Computed values

1. Ag2AuI3 (P-3m1): GGA-PBEsol formation energy -0.2 eV per atom
2. In₃NP₂ (Pm, #6): r²SCAN formation energy -0.2 eV per atom
3. ordered AlP₀.₅As₀.₅ (R3m, #160): GGA-PBE formation energy -0.6 eV per atom
4. Se₆Sr₂TaTi (P4/mmm, #123): SevenNet-l3i5 (machine-learned potential) formation energy -1.2 eV per atom
5. InGa3Se2S2 (P3m1): LDA formation energy -0.6 eV per atom
6. ordered Ba₀.₅Ca₀.₅NbO₃ (Amm2, #38): revPBE formation energy -2.8 eV per atom
7. ordered In₀.₅GaAl₀.₅O₃ (Cm, #8): GGA-PBE formation energy -2.0 eV per atom
8. ordered W₀.₅Mo₀.₅O₃ (Pmm2, #25): GGA-PBE formation energy -2.0 eV per atom
9. Sc2InYN4 (Cmmm): PET-OMat-S (machine-learned potential) formation energy -1.3 eV per atom
10. CdPb₃Sn₂Te₆ (Cmmm, #65): GGA-PBEsol formation energy -0.3 eV per atom
11. 3R-tantalum diselenide: LDA (remark: doubtful: it includes the strain energy of another functional's geometry) formation energy -0.8 eV per atom
12. Cs2LiSbBr6 (P4/mmm): GGA-PBEsol formation energy -1.4 eV per atom
13. AlBLi₂O₆Zr (R3m, #160): GGA-PBE formation energy -2.4 eV per atom
14. Ba₂OS (P4/mmm, #123): vdW-DF-C09 formation energy -2.5 eV per atom
15. Ge2GaSbTe5 (Cm): GGA-PBEsol (remark: doubtful: this method may have relaxed the cell to another structure than the given one) formation energy -0.1 eV per atom
16. NbPt₂Zr (Amm2, #38): LDA (remark: doubtful: it includes the strain energy of another functional's geometry) formation energy -0.8 eV per atom
17. titanium carbide (R3m, #160): PET-OMat-S (machine-learned potential) formation energy 0.0 eV per atom; vs measured: TiC (Fm-3m): formation enthalpy = -183.7 kJ/mol (298 K, composition close to stoichiometric)
18. AgAlCoTi (Pmmm, #47): LDA (remark: doubtful: it includes the strain energy of another functional's geometry) formation energy -0.2 eV per atom
19. Co₃Mn₅ (Im3̄m, #229): LDA (remark: doubtful: it includes the strain energy of another functional's geometry) formation energy 0.1 eV per atom
20. GaSn₄ (Ccce, #68): GGA-PBEsol formation energy 0.0 eV per atom
21. GeMnS₂ (C2/m, #12): PET-OMat-S (machine-learned potential) formation energy -0.4 eV per atom
22. Co₃Cu₄Ni (C2, #5): GGA-PBEsol formation energy 0.1 eV per atom
23. FHIn (F4̄3m, #216): GGA-PBE formation energy -0.7 eV per atom
24. HgPbS₈Zn₆ (P3m1, #156): GGA-PBEsol formation energy -0.6 eV per atom